Computed values

Ni3Pt2Sn4 (P3m1) by r2SCAN -> E_f -0.4 eV/atom
BaPrNiO4 (Amm2) by r2SCAN -> mass per unit volume 6.99 g/cc, E_hull (compound itself excluded from the hull) 21 meV/atom
tetragonal InLuTl₂Te₄ (I-42m) by HSE06 -> E_f -0.7 eV/atom
hexagonal Ni₂CaGe (P6₃/mmc) by r2SCAN -> shear modulus G 40 GPa, Young's modulus E 104 GPa